Crystal, Space group, Case, Theory, Remark, "Franck–Condon shift dFC in charge state -1, from the geometry of charge state -2 [eV]", Mean number of phonons emitted (Huang–Rhys factor) on relaxing in charge state -1 from the charge -2 geometry, Effective phonon frequency ħΩ for charge state -1 in the -1/-2 configuration coordinate diagram [meV], "Franck–Condon shift dFC in charge state -2, from the geometry of charge state -1 [eV]", Mean number of phonons emitted (Huang–Rhys factor) on relaxing in charge state -2 from the charge -1 geometry, Effective phonon frequency ħΩ for charge state -2 in the -1/-2 configuration coordinate diagram [meV]
β-Si3N4, P63/m, "P on N's site, on the N site with 3 Si neighbours at a mean 1.74 Å, net spin 1 μB at charge -1 and 0 μB at charge -2, in a metastable form at charge -1", DFT (r2SCAN), one charge is never the lowest (negative U); such values missed their lab check, 0.89, 20, 37, 1.02, 21, 41